| Compound | Symmetry | Case | Method | Remark | Result |
|---|---|---|---|---|---|
| La₂N₂Se(001) slab | No. 15 | top layer N, then La, from the bulk band edges | HSE06 | - | ionization potential 4.11 eV |
| K₃NbSe₄ | No. 62 | W substitutional on Nb (WNb) | r²SCAN+rVV10 with HSE06 band edges | - | emission width at 300 K (hole capture at charge 0) 0.31 eV |
| Ca₂BiO₂(AsO₄) | No. 36 | Bi-on-Ca antisite (BiCa) | HSE06 | - | transition level above valence band (+1/-1) 3.26 eV; transition level below conduction band (+1/-1) 1.27 eV |
| zinc-blende boron monoarsenide | - | interstitial Mg diffusion, +2 charge state | r²SCAN | this method missed its lab check | migration barrier (in all three dimensions) 2.10 eV |